{"compound": "wurtzite-kesterite silver zinc tin sulfide", "system": "+1.5% (001) biaxial strain", "method": "HISS+SOC", "calculated band gap [eV]": 2.41}
{"compound": "Sr2EuCaMg2", "space_group": "I4/mmm", "method": "DFT-PBEsol", "remark": "not the ground state", "calculated band gap [eV]": 0.00}
{"compound": "potassium uranate (K2UO4)", "space_group": "I4/mmm", "method": "hybrid DFT (HSE06)", "calculated band gap [eV]": 3.98}
{"compound": "InAl2Ga2PAs4", "space_group": "Cm", "method": "DFT (LDA)", "calculated band gap [eV]": 0.77}